Computed values

- amorphous InGaZnO4, In atom (with a share of the trapped electrons; neighbours O at 2.13, 2.15, 2.17 and 2.22 Å; nearest metal Ga at 2.74 Å; 5.53 Å from the defect) at interstitial H (charge -1; as a hydroxyl; nearest metals Ga at 2.5 Å, Ga at 2.7 Å, In at 2.7 Å, Zn at 2.7 Å and Ga at 2.8 Å): LAK on r2SCAN geometries (remark: such values missed their lab check, which had only other elements; a learned potential made the glass; it may ionize in a larger cell; metals trap two of the electrons, and in HSE06 such forms are almost never as stable as charge +1; includes a lasting rearrangement of the glass) quadrupole coupling C_Q of ¹¹⁵In 296 MHz, field-gradient asymmetry η 0.26